Ga27As25N2 (space group P1) / r2SCAN meta-GGA / hole mass (along [110]): 0.18 m_e / hole mass (at 15° from [101]): 0.51 m_e / hole mass (at 17° from [1−1−1]): 0.88 m_e
BaHfSe3 (space group P-1) / r2SCAN+rVV10 / hole mass (at 9° from b): 0.30 m_e / hole mass (at 26° from c): 0.91 m_e / hole mass (at 16° from the normal to the bc plane): 2.3 m_e
HgBeS2 (space group P-4m2) / r2SCAN meta-GGA / hole mass (in the ab plane): 0.78 m_e / hole mass (along c): 0.70 m_e
SrNi(PO4)2 (space group C2/m) / r2SCAN+U / hole mass (along b): 1.8 m_e / hole mass (at 5° from a): 20 m_e
K2HBr (space group Pnma) / r2SCAN+rVV10 / hole mass (along b): 3.1 m_e / hole mass (along a): 3.1 m_e / hole mass (along c): 4.7 m_e
Pb2Mn2O5 (space group Pnma) / r2SCAN+U / hole mass (along b): 1.9 m_e / hole mass (along a): 2.3 m_e
Pu(NO2)3 (space group R3m) / r2SCAN meta-GGA / hole mass (along c): 17 m_e
Li3Fe2(AsO4)3 (space group P21/c) / r2SCAN+U / hole mass (along b): 3.5 m_e / hole mass (along a): 19 m_e
Mg2InVN4 (space group Pmn21) / r2SCAN meta-GGA / hole mass (along a): 1.1 m_e / hole mass (along c): 3.1 m_e / hole mass (along b): 3.4 m_e
CaAgScTe3 (space group P21/m) / r2SCAN+rVV10 / hole mass (along b): 0.16 m_e / hole mass (at 7° from the normal to the bc plane): 0.93 m_e / hole mass (at 7° from c): 1.6 m_e
Ba2Be2UO6 (space group R-3m) / r2SCAN+U / hole mass (in the ab plane): 5.3 m_e / hole mass (along c): 38 m_e
C9H13NOS2 (space group P21/m) / r2SCAN+rVV10 / hole mass (along a): 7.4 m_e / hole mass (along b): 9.3 m_e
CdSb2F8 (space group C2/m) / r2SCAN+rVV10 / hole mass (along b): 1.6 m_e / hole mass (at 6° from [101]): 4.8 m_e / hole mass (at 21° from c): 5.4 m_e
silver indium disulfide (AgInS2) (space group Pna21) / r2SCAN meta-GGA / hole mass (along a): 0.63 m_e / hole mass (along b): 1.9 m_e / hole mass (along c): 1.9 m_e
Cs3PaF8 (space group I4/mmm) / r2SCAN meta-GGA / hole mass (in the ab plane): 26 m_e
potassium tetrathiomolybdate(VI) (K2MoS4) (space group Pnma) / r2SCAN+rVV10 / hole mass (along b): 0.70 m_e / hole mass (along c): 3.0 m_e / hole mass (along a): 3.2 m_e
K3Na3VBr8 (space group R-3m) / r2SCAN+U+rVV10 / hole mass (in the ab plane): 27 m_e / hole mass (along c): 27 m_e
Ba3CaRe2N6 (space group P-3m1) / r2SCAN meta-GGA / hole mass (in the ab plane): 1.6 m_e / hole mass (along c): 2.1 m_e
Cs2Mo5O16 (space group C2/c) / r2SCAN meta-GGA / hole mass (along b): 2.0 m_e
ZnCrF6 (space group R-3) / r2SCAN+U / hole mass (in the ab plane): 6.6 m_e / hole mass (along c): 12 m_e
NaBa3RuO6 (space group R-3c) / r2SCAN meta-GGA / hole mass (in the ab plane): 15 m_e / hole mass (along c): 19 m_e
Na2CaBiH (space group P4/mmm) / r2SCAN meta-GGA / hole mass (in the ab plane): 0.56 m_e / hole mass (along c): 0.26 m_e
Ac2FeInO6 (space group C2/m) / r2SCAN+U / hole mass (normal to the bc plane): 0.70 m_e / hole mass (along c): 1.3 m_e / hole mass (along b): 1.3 m_e
CeZnPO (space group R-3m) / r2SCAN meta-GGA / hole mass (in the ab plane): 20 m_e
Li4Lu2O5 (space group Cmmm) / r2SCAN meta-GGA / hole mass (along c): 0.35 m_e / hole mass (along a): 3.3 m_e / hole mass (along b): 8.4 m_e
Na2TlNbSe4 (space group Fmm2) / r2SCAN+rVV10 / hole mass (along c): 0.79 m_e / hole mass (along a): 0.83 m_e / hole mass (along b): 1.2 m_e
RbHg2TcBr8 (space group P-1) / r2SCAN+rVV10 / hole mass (at 11° from the normal to the bc plane): 0.96 m_e / hole mass (at 8° from c): 4.4 m_e
RbCmS4 (space group P4/nbm) / r2SCAN+rVV10 / hole mass (in the ab plane): 0.44 m_e
C7H2Br2FN (space group P21/c) / r2SCAN+rVV10 / hole mass (along b): 3.1 m_e / hole mass (at 4° from c): 3.9 m_e / hole mass (at 4° from the normal to the bc plane): 5.4 m_e
LiTlGeF6 (space group P312) / r2SCAN meta-GGA / hole mass (in the ab plane): 2.0 m_e / hole mass (along c): 0.94 m_e
Mg(NH3)2I2 (space group C2/m) / r2SCAN+rVV10 / hole mass (normal to the bc plane): 0.50 m_e / hole mass (along c): 3.6 m_e / hole mass (along b): 3.6 m_e
Nd2GdAuO6 (space group P-1) / r2SCAN meta-GGA / hole mass (at 21° from the normal to the ac plane): 1.6 m_e / hole mass (at 14° from the normal to the ab plane): 1.8 m_e / hole mass (at 15° from a): 3.7 m_e